Calculated properties

formula	space group	functional	result	observed
Cs6HgBiF2	No. 225	DFT (PBEsol)	maximum local moment m_max 0.15 μB; magnetization 0.01 T; Fermi-level spin polarization magnitude 5 %; E(lowest non-FM order) − E(FM) 8 meV per magnetic atom	-
YAgCd2Te4	P3m1	r²SCAN+rVV10	total magnetic moment per atom 0.00 μB/atom	-
Ti3Nb6Se	No. 63	r²SCAN+rVV10	cell volume per atom 17.4 A^3/atom	-
KAcS2	No. 194	hybrid DFT (HSE06)	cell volume per atom 31.4 A^3/atom	-
beta-GeTe	-	r²SCAN+D4	computed band-gap energy 0.13 eV	GeTe (R3m): optical gap 0.8 eV (crystalline, approximate absorption edge, probably Burstein-shifted above the true gap)
CsLaSiS4	No. 19	HSEsol	enthalpy of formation -1.68 eV per atom	-
Tl2CoO3	P21	r²SCAN+U	enthalpy of formation -0.88 eV per atom	-
LaMgCu2	No. 194	DFT (PBE)	bulk modulus K 55 GPa	-
Rh2O3(II)-type Cr2O3	-	r²SCAN+U	mass per unit volume 5.36 g/cc; formation energy ΔEcp relative to the most competing phases 50 meV/atom	Cr2O3 (corundum, R-3c): density 5.21 g/cm³
Ba(PF6)2	P-3m1	DD-r²SCANH with spin-orbit coupling	Eg^dir − Eg (DD-r2SCANH) 0.04 eV	-
perovskite DyMnO3	-	DFT (r2SCAN)	mass per unit volume 7.85 g/cc; formation energy ΔEcp relative to the most competing phases -33 meV/atom	-
Ca2Bi2O7	No. 227	DFT (r2SCAN)	total magnetic moment per atom 0.00 μB/atom	-